First-principles data

formula, symmetry, case, functional, tension-positive uniaxial stress [GPa]
InSc3O6, "R3, no. 146", "-3.6% uniaxial deformation along [0001], cell otherwise fixed", DFT-PBE, -8.713